DFT results

Q: What does PBEsol give for W4TaSi7 in Amm2 (at 4 GPa)?
A: The electronic density of states near the Fermi level (within about 0.4 eV) is 0.338 states/eV per atom.

Q: What does PW91 give for ScInN2 in #123 (-1% uniaxial strain along [110])?
A: The volume is 12.3 A^3/atom.

Task: estimate the mBJ result for MgCd4Se2Te3 in I-4m2 (-0.75% uniaxial strain along [110]).
Answer: calculated direct gap Eg,dir 1.908 eV

Q: What does PBEsol give for Ta2O5 in #65 (+4.5% uniaxial strain along [100])?
A: The largest O–ligand distance in the first coordination shell is 2.150 Å and the ⟨ε⊥⟩ is -1.156 %.